Simulation summary

r²SCAN predicts that zircon-type TaBO4 has a Bader partial charge averaged over Ta sites of 3.09 e, a Bader partial charge averaged over B sites of 2.45 e and a Bader partial charge averaged over O sites of -1.39 e.
r²SCAN gives FePd2Pt [P4/mmm] a Bader partial charge averaged over Fe sites of 0.92 e, a Bader partial charge averaged over Pd sites of -0.17 e and a Bader partial charge averaged over Pt sites of -0.58 e.
r2SCAN+rVV10 predicts that SrGeSe2 [C2/c] has a Bader partial charge averaged over Sr sites of 1.50 e, a Bader partial charge averaged over Ge sites of 0.70 e and a Bader partial charge averaged over Se sites of -1.10 e.
r²SCAN predicts that Hf2Co2Ni [Immm] has a Bader partial charge averaged over Hf sites of 1.47 e, a Bader partial charge averaged over Co sites of -1.11 e and a Bader partial charge averaged over Ni sites of -0.72 e.
r2SCAN+rVV10 predicts that Rb5Au3O2 [Pbam] has a Bader partial charge averaged over Rb sites of 0.79 e, a Bader partial charge averaged over Au sites of -0.49 e and a Bader partial charge averaged over O sites of -1.24 e.
r2SCAN+rVV10 gives FrAg3S2 [P-3m1] a Bader partial charge averaged over Fr sites of 0.82 e, a Bader partial charge averaged over Ag sites of 0.22 e and a Bader partial charge averaged over S sites of -0.75 e.
r²SCAN predicts that Sc3MgCu8 [P3m1] has a Bader partial charge averaged over Sc sites of 1.51 e, a Bader partial charge averaged over Mg sites of 1.53 e and a Bader partial charge averaged over Cu sites of -0.76 e.
r²SCAN predicts that Mn2Pt3Cu3 [Pmmm] has a Bader partial charge averaged over Mn sites of 0.97 e, a Bader partial charge averaged over Pt sites of -0.79 e and a Bader partial charge averaged over Cu sites of 0.14 e.
r2SCAN+rVV10 predicts that AuSe6Br2 [P-1] has a Bader partial charge averaged over Au sites of 0.32 e, a Bader partial charge averaged over Se sites of 0.08 e and a Bader partial charge averaged over Br sites of -0.41 e.
r²SCAN gives Sr2CaIrO6 [I4/m] a Bader partial charge averaged over Sr sites of 1.64 e, a Bader partial charge averaged over Ca sites of 1.56 e, a Bader partial charge averaged over Ir sites of 2.31 e and a Bader partial charge averaged over O sites of -1.19 e.
r²SCAN predicts that LaCo2B2 [I4/mmm] has a Bader partial charge averaged over La sites of 1.53 e, a Bader partial charge averaged over Co sites of -0.15 e and a Bader partial charge averaged over B sites of -0.61 e.
r²SCAN predicts that Rb2LiPbF6 [R-3m] has a Bader partial charge averaged over Rb sites of 0.92 e, a Bader partial charge averaged over Li sites of 0.91 e, a Bader partial charge averaged over Pb sites of 2.02 e and a Bader partial charge averaged over F sites of -0.79 e.
r2SCAN+U gives GdYCr2O8 [I-4m2] a Bader partial charge averaged over Gd sites of 2.24 e, a Bader partial charge averaged over Y sites of 2.31 e, a Bader partial charge averaged over Cr sites of 2.12 e and a Bader partial charge averaged over O sites of -1.10 e.
r²SCAN gives La2ScTiS6 [P2_1/c] a Bader partial charge averaged over La sites of 1.96 e, a Bader partial charge averaged over Sc sites of 1.86 e, a Bader partial charge averaged over Ti sites of 1.73 e and a Bader partial charge averaged over S sites of -1.25 e.
r2SCAN+U gives CeBrCl2 [P21/m] a Bader partial charge averaged over Ce sites of 2.09 e, a Bader partial charge averaged over Br sites of -0.66 e and a Bader partial charge averaged over Cl sites of -0.72 e.
r2SCAN+rVV10 predicts that RbTlPb2I6 [R3] has a Bader partial charge averaged over Rb sites of 0.85 e, a Bader partial charge averaged over Tl sites of 0.63 e, a Bader partial charge averaged over Pb sites of 1.02 e and a Bader partial charge averaged over I sites of -0.59 e.
r²SCAN predicts that V5WRu4 [P4/mmm] has a Bader partial charge averaged over V sites of 1.04 e, a Bader partial charge averaged over W sites of -0.70 e and a Bader partial charge averaged over Ru sites of -1.13 e.
r²SCAN gives VCrMnAl [F-43m] a Bader partial charge averaged over V sites of 0.58 e, a Bader partial charge averaged over Cr sites of -0.35 e, a Bader partial charge averaged over Mn sites of -0.92 e and a Bader partial charge averaged over Al sites of 0.69 e.
r²SCAN gives Sm3NbO4S3 [Pna21] a Bader partial charge averaged over Sm sites of 2.11 e, a Bader partial charge averaged over Nb sites of 2.64 e, a Bader partial charge averaged over O sites of -1.28 e and a Bader partial charge averaged over S sites of -1.28 e.
r2SCAN+rVV10 gives C6H4N4O3Zn [P2_1/c] a Bader partial charge averaged over Zn sites of 1.37 e, a Bader partial charge averaged over C sites of 0.45 e, a Bader partial charge averaged over O sites of -1.08 e, a Bader partial charge averaged over N sites of -0.36 e and a Bader partial charge averaged over H sites of 0.15 e.
r2SCAN+rVV10 gives Tl4Pd3Cl10 [I-42d] a Bader partial charge averaged over Tl sites of 0.77 e, a Bader partial charge averaged over Pd sites of 0.67 e and a Bader partial charge averaged over Cl sites of -0.51 e.
r²SCAN gives BaZnGa2Ge [Imm2] a Bader partial charge averaged over Ba sites of 1.23 e, a Bader partial charge averaged over Zn sites of -0.03 e, a Bader partial charge averaged over Ga sites of -0.20 e and a Bader partial charge averaged over Ge sites of -0.80 e.
r²SCAN predicts that Sc3Al [Immm] has a Bader partial charge averaged over Al sites of -2.23 e.
r²SCAN gives PtSnSb [P2_1/c] a Bader partial charge averaged over Pt sites of -1.06 e, a Bader partial charge averaged over Sn sites of 0.70 e and a Bader partial charge averaged over Sb sites of 0.35 e.